- BaCaMnS₃ (space group Cmcm): r2SCAN+rVV10 formation energy -2.00 eV per atom
- Ce2Ac2O7 (space group Fd-3m): r2SCAN distance to the next valence band 0.00 eV
- Bi₂MnInO₆ (space group P1): r2SCAN+U shifted to the HSE06 gap refractive index at long wavelengths 2.30, electronic permittivity 5.30, refractive index at 589 nm 2.41, birefringence at long wavelengths 0.134, birefringence at 589 nm 0.139, onset of direct absorption at 1 per μm 2.69 eV
- NbRh₅Ge (space group P4/mmm): r2SCAN formation energy -0.49 eV per atom
- Rh₃In₂Se₂ (space group R-3m): r2SCAN shear modulus 50.6 GPa, Young's modulus 131 GPa, Poisson ratio 0.29, density 8.80 g/cm³, hydrostatic bulk modulus 106 GPa, universal anisotropy index 0.50
- YSb₃Se₆ (space group P2₁/m): r2SCAN+rVV10 volume 27.7 Å³ per atom
- magnesium orthotitanate (Mg₂TiO₄) (space group Pbam): r2SCAN formation energy -3.10 eV per atom [expt.: Mg2TiO4 (Fd-3m): formation enthalpy = -2164 kJ/mol (298 K)]
- BaSc2O(BO3)2 (space group R32): r2SCAN mean electron effective mass 0.66 electron masses